* TiTa (Cmmm), -2.4% uniaxial strain along [100]: CHGNet 0.3.0 (machine-learned potential) mean atomic volume 17.6 Å³ per atom
* ordered Si0.5Ge0.4Sn0.1 (R3m, No. 160), -0.8% biaxial strain in the (0001) plane: DFT (PBE) mean atomic volume 22.8 Å³ per atom
* Y2CO (R-3m, No. 166): DFT (PBE) mean atomic volume 15.4 Å³ per atom
* Sn2SSe (Pmn21), -1% uniaxial strain along [001]: rev-vdW-DF2 mean atomic volume 25.9 Å³ per atom